AlRh3 [Pmmn] (constrained to the Cu3Al lattice) was studied in vdW-DF, where its DOS within ~0.2 eV of EF equals 0.758 states/eV per atom.
AgRbBr3 [I4/m] (uniaxial strain ∥ [100]: +3%) was studied in r2SCAN, where its DOS within ~0.2 eV of EF equals 0.206 states/eV per atom.
Within PBEsol, Cu3Al4Co [P3m1] is found to have a DOS within ~0.2 eV of EF of 0.413 states/eV per atom, a spin polarization P close to the Fermi level of -10.05 % and a maximum atom-resolved spin moment of 0.586 μB.
Within PBEsol, NiTi3S6 [R-3] ((0001) in-plane biaxial strain of +1.6%) is found to have a DOS within ~0.2 eV of EF of 0.368 states/eV per atom, a strain-induced change in total energy of 4.452 meV atom⁻¹ and an average in-plane stress (σxx + σyy)/2 (tensile > 0) of 2.916 GPa.
Within rSCAN, GaFe [Pm-3m] is found to have a DOS within ~0.2 eV of EF of 0.994 states/eV per atom, a Fermi-surface average of vF of 3.636 10⁵ m/s, a spin polarization P close to the Fermi level of -72.63 % and a maximum atom-resolved spin moment of 2.371 μB.
Within PBEsol, Zn2UGe2 [I4/mmm] is found to have a DOS within ~0.2 eV of EF of 1.178 states/eV per atom, a spin polarization P close to the Fermi level of 67.40 % and a maximum atom-resolved spin moment of 1.984 μB.
Within AM05, SnAg3Sr4 [Pmm2] is found to have a DOS within ~0.2 eV of EF of 0.672 states/eV per atom.
CuAuSn8 [C222] was studied in PBEsol (remark: doubtful), where its DOS within ~0.2 eV of EF equals 0.456 states/eV per atom.
Within OFR2, Zr6O2N [P-31m] is found to have a DOS within ~0.2 eV of EF of 0.471 states/eV per atom.
Within TPSS, Sn6ScCa [P4/mmm] is found to have a DOS within ~0.2 eV of EF of 0.449 states/eV per atom.
AuMgCaSi2 [I-4m2] was studied in r²SCAN+rVV10, where its DOS within ~0.2 eV of EF equals 0.196 states/eV per atom.
Ti3SSe3Te2 [P3m1] was studied in r²SCAN-L, where its DOS within ~0.2 eV of EF equals 0.369 states/eV per atom.
CuCoIrTa [F-43m] was studied in PBEsol, where its DOS within ~0.2 eV of EF equals 0.362 states/eV per atom and its Fermi-surface average of vF equals 3.267 10⁵ m/s.
CuAu3 [Pmmn] ((001) in-plane biaxial strain of -0.8%) was studied in PBEsol, where its DOS within ~0.2 eV of EF equals 0.303 states/eV per atom, its strain-induced change in total energy equals 1.321 meV atom⁻¹ and its average in-plane stress (σxx + σyy)/2 (tensile > 0) equals -1.746 GPa.
FeLa2Te [R-3m] (constrained to the La2GaTe lattice) was studied in LAK, where its DOS within ~0.2 eV of EF equals 0.383 states/eV per atom, its Fermi-surface average of vF equals 2.305 10⁵ m/s, its spin polarization P close to the Fermi level equals -44.44 % and its maximum atom-resolved spin moment equals 2.696 μB.
ZnZrMg [P4/nmm] ([100]–[001] shear strain: +1.5%) was studied in HSE06, where its DOS within ~0.2 eV of EF equals 0.488 states/eV per atom, its strain-induced change in total energy equals 0.977 meV atom⁻¹ and its shearing stress (τ) equals 1.049 GPa.
bcc elemental tin was studied in HSE03, where its DOS within ~0.2 eV of EF equals 0.532 states/eV per atom and its Fermi-surface average of vF equals 16.29 10⁵ m/s.
Within LDA, BiGaSe2 [R-3m] (constrained to the GaBiTe2 lattice) is found to have a DOS within ~0.2 eV of EF of 0.018 states/eV per atom.
Within r2SCAN, Zn8Au [I4/mmm] is found to have a DOS within ~0.2 eV of EF of 0.302 states/eV per atom.
CaSrN4 [C2] (P = 2 GPa) was studied in PBEsol, where its DOS within ~0.2 eV of EF equals 0.415 states/eV per atom.
Within r2SCAN, Hf2MgB6 [P6/mmm] (constrained to the MgTi2B6 lattice) is found to have a DOS within ~0.2 eV of EF of 0.136 states/eV per atom, a Hill shear modulus of 277.6 GPa, a polycrystalline Young's modulus (Hill) of 650.1 GPa, a C11 of 723.2 GPa, a C12 of 125.7 GPa and a C13 of 166.0 GPa.
Fe2KS2 [I4/mmm] was studied in HSE06, where its DOS within ~0.2 eV of EF equals 0.222 states/eV per atom.
Within SCAN, InNi2La2 [P4/mbm] ((100) in-plane biaxial strain of +3.6%) is found to have a DOS within ~0.2 eV of EF of 0.741 states/eV per atom.
Within r2SCAN, Al3Cr4Nb [P4/mmm] is found to have a DOS within ~0.2 eV of EF of 0.364 states/eV per atom, a spin polarization P close to the Fermi level of -57.44 %, a Hill shear modulus of 96.14 GPa, a polycrystalline Young's modulus (Hill) of 232.4 GPa, a C11 of 226.5 GPa and a C12 of 88.21 GPa.